Ta(NMe2)5 adsorbed on α-cristobalite SiO2(101) with 2.4 OSiMe3 and 2.4 OH per nm², 0.61 intact molecules per nm² | rev-vdW-DF2//r2SCAN+rVV10 (remark: not checked against measurements; one of several forms of this termination) | E_ads (negative for stable adsorption): -0.58 eV